Computed values

Formula & System & Theory & Remark & Result \\
\hline
O loss from HCHO* to give CH2* and O* on the Si-terminated (111) facet of CoSi2 already carrying 16.1 Si adatoms per nm² & surface cell area 1.12 nm² & r2SCAN+rVV10//rev-vdW-DF2 & not checked against measurements & reaction energy (each species adsorbed separately) 0.24 eV \\
loss of one H atom from adsorbed SiH3Br to the Mo(111) surface, leaving SiH2Br* and H* & - & r2SCAN+rVV10//rev-vdW-DF2 & not checked against measurements & reaction energy (each species adsorbed separately) -0.79 eV \\
H-covered GaN(0001), strained by +3.0% in its plane & reaction H* + H* → H2(g) (recombinative desorption) at two neighbouring top atoms (Ga-H and Ga-H), θ_H = 0.75 ML, cell area 1.11 nm² & rev-vdW-DF2//r2SCAN+rVV10 & not checked against measurements & reaction energy (to the separated products) 2.12 eV; reaction energy (to the adsorbed products, before desorption) 2.00 eV; desorption energy of the gaseous product 0.13 eV \\
the reaction Al(N(CH3)2)Cl* → Al(N(CH3)2)* + Cl* on Al-terminated Al3Ta(110) & - & RPBE//rev-vdW-DF2 & this method puts whole depositions too far uphill & reaction energy (each species adsorbed separately) 0.74 eV \\
surface reaction CH3CC(O)CHC_ads → CH3C_ads + CCHCO_ads over Ru(0001) & - & rev-vdW-DF2 & not checked against measurements & reaction energy (each species adsorbed separately) -0.80 eV \\
Si-rich a-SiN:H with 13 at.% H (Si52N56H16 model) & reaction Si-N + H2 → Si-H + H-N of one molecule with one Si-N bond, avg. over 3 typical bond sites & r2SCAN+rVV10 & this method missed its lab check on reaction energies; the glass is a bond-switching model; at some sites the attacked bond doesn't fully break & reaction energy (from the free gas and the empty glass, negative if favourable) 1.11 eV \\
a-SiO2 with a surface OH coverage of 4.1 per nm² & reaction [C2H3O2]* + MoO2Cl2 → Cl* + [C2H3O2]MoO2Cl at a full inhibitor layer of acetic acid (bound by AcOH + OH* → C2H3O2* + H2O; 3.4 per nm²), 1.45 nm² supercell & rev-vdW-DF2//r2SCAN+rVV10 & not checked against measurements; one patch of a glass that a learned potential made; the by-product is still bonded; the slab has a lower form & reaction energy (from the separated reactants to an intermediate that still holds the by-product) 0.39 eV \\
reaction Co(tmeda)Cl2* + Al* → Co(tmeda)Cl* + AlCl* on Al/Co-terminated CoAl(110) & tmeda: tetramethylethylenediamine & RPBE//rev-vdW-DF2 & this method puts whole depositions too far uphill; may include the slab's own magnetism & reaction energy (each species adsorbed separately) -1.77 eV \\
CH3CH(CH3)NCHCNC(CH3)CH3* → CH3CH(CH3)NCHCNC(CH2)CH3* + H* on the Si-terminated NiSi2(111) surface & - & optB88-vdW//rev-vdW-DF2 & not checked against measurements & reaction energy (each species adsorbed separately) -0.14 eV \\
reaction Rh(EtCp)* → Rh(cyclo[C(CHCH3)CHCHCHCH])* + H* on Rh(211) & - & optB88-vdW//rev-vdW-DF2 & this method puts whole depositions too far uphill & reaction energy (each species adsorbed separately) -0.27 eV \\
surface step CH2C(O)O* + O* → CHC(O)O* + OH* on the (211) face of iridium & - & r2SCAN+rVV10//rev-vdW-DF2 & not checked against measurements & reaction energy (each species adsorbed separately) 0.03 eV \\
otherwise H-terminated Si(001)-(2×1) with rebonded SB steps & reaction BH3(g) → BH2* + H* (dissociative adsorption) at two neighbouring rebonded atoms at a step's foot (bare Si and bare Si), 4.73 nm² surface cell & RPBE//r2SCAN+rVV10 & not checked against measurements & reaction energy (from the separated reactants to the product) -2.00 eV \\
conversion of surface-bound N(CH3)2 and NH3 into surface-bound HN(CH3)2 and NH2 on W(110) & - & optB88-vdW//rev-vdW-DF2 & not checked against measurements & reaction energy (each species adsorbed separately) -0.16 eV \\
BBB* → B2* + B* on the Si-terminated NbSi2(10-12) surface & - & r2SCAN+rVV10//rev-vdW-DF2 & not checked against measurements; the surface itself rearranges & reaction energy (each species adsorbed separately) -0.09 eV \\
SiCl2I(ads) → SiClI(ads) + Cl(ads) on Si-terminated IrSi(011) (axes b < a < c) & - & rev-vdW-DF2 & not checked against measurements & reaction energy (each species adsorbed separately) -0.74 eV \\
stepped (0001) surface of 4H-SiC (bilayer step height), all other surface sites capped by H & reaction SiH3* + H* → SiH2* + H2(g) (elimination from an adsorbed fragment; the group's H leaves with the other site's H, and its Si atom bonds to that site) at two neighbouring atoms of a step's edge (C-SiH3 and C-H), 2.62 nm² surface cell & r2SCAN+rVV10 & not checked against measurements & reaction energy (to the separated products) 2.44 eV; reaction energy (to the adsorbed products, before desorption) 2.39 eV; desorption energy of the gaseous product 0.05 eV \\